| Crystal | Method | Remark | log10 of an upper limit on the reaction probability per collision at 100 °C in the high-pressure limit | log10 of an upper limit on the reaction probability per collision at 200 °C in the high-pressure limit | log10 of an upper limit on the reaction probability per collision at 300 °C in the high-pressure limit | log10 of an upper limit on the reaction probability per collision at 400 °C in the high-pressure limit |
|---|---|---|---|---|---|---|
| vapor-phase ligand metathesis of AlH(CH3)Cl with AlH3 giving AlH2Cl and AlH2(CH3) | ωB97M-V//ωB97X-D3(BJ) | not checked against measurements; no saddle was found, and the real rate may be far lower; the pair may be trapped as a complex | -0.5 | -0.4 | -0.3 | -0.3 |
| vapor-phase ligand metathesis of WH3(O)Cl with AlH3 giving WH4(O) and AlH2Cl | collision-limit rate theory on ωB97M-V//ωB97X-D3(BJ) | not checked against measurements; no saddle was found, and the real rate may be far lower; the pair may be trapped as a complex | -3.3 | -2.4 | -1.9 | -1.5 |
| gas-phase ligand exchange between Ti(CH3CH(CH3)O)4 and Al(CH3)3 yielding Ti(CH3CH(CH3)O)3(CH3) and Al(CH3CH(CH3)O)(CH3)2 | collision-limit rate theory on ωB97M-V//ωB97X-D3(BJ) | not checked against measurements; no saddle was found, and the real rate may be far lower; the pair may be trapped as a complex | -0.3 | -0.2 | -0.1 | -0.1 |
| the gas-phase protolysis In(OH)2F + H2O → In(OH)3 + HF | collision-limit rate theory on ωB97M-V//ωB97X-D3(BJ) | this method missed its lab check on rates; no saddle was found, and the real rate may be far lower | -4.9 | -4.0 | -3.4 | -2.9 |
| gas-phase reaction Nb(NH2)3Cl2 + NH3 → Nb(NH2)4Cl + HCl | collision-limit rate theory on ωB97M-V//ωB97X-D3(BJ) | this method missed its lab check on rates; no saddle was found, and the real rate may be far lower; a second search found a slower path, over a saddle | -9.4 | -7.6 | -6.4 | -5.5 |
| the gas-phase protolysis CuI + H2O2 → Cu(OOH) + HI | collision-limit rate theory on ωB97M-V//ωB97X-D3(BJ) | this method missed its lab check on rates; no saddle was found, and the real rate may be far lower | -21.8 | -17.1 | -14.0 | -11.9 |
| vapor-phase ligand metathesis of TiHI3 with AlH3 giving TiH2I2 and AlH2I | collision-limit rate theory on ωB97M-V//ωB97X-D3(BJ) | not checked against measurements; no saddle was found, and the real rate may be far lower; the pair may be trapped as a complex | -2.8 | -1.9 | -1.3 | -0.8 |